Simulation summary

Compound  Symmetry  Case  Functional  γ_surf [J/m2]
Y12Ag5In  Immm  (001) surface  r²SCAN  1.09
Bi4Se3S3  Pmc21  (012) surface  r2SCAN+rVV10  0.40
K3MnO3  P21/c  (11-1) surface  r2SCAN+U  0.38
Zr3Te  I-4, no. 82  (0 0 1) surface plane  r²SCAN  1.28